We ran r²SCAN molecular dynamics on one impact of a neutral 25 eV Ar atom on hydroxylated monoclinic HfO2(-111), with 2.3 terminal OH and 2.3 bridging OH per nm², after adding 3.1 HF per nm² (incident along the normal, aimed at a point 0.1 Å from the highest Hf atom, on a line that passes 0.69 Å from F 0.3 Å above the top and 0.10 Å from Hf 1.6 Å below the top, slab at 0 K) (remark: not checked against measurements; the total energy wasn't well conserved; one trajectory, not a mean) and found that its kinetic energy of the reflected argon atom is 1.77 eV, its ratio of outgoing to incoming kinetic energy for scattered argon is 7.1 %, its kinetic energy of the H2O ejected from the front is 3.50 eV, its rotational and vibrational kinetic energy of the H2O ejected from the front (as it comes clear) is 0.28 eV, its kinetic energy of the HF ejected from the front is 0.43 eV and its rotational and vibrational kinetic energy of the HF ejected from the front (as it comes clear) is 0.03 eV.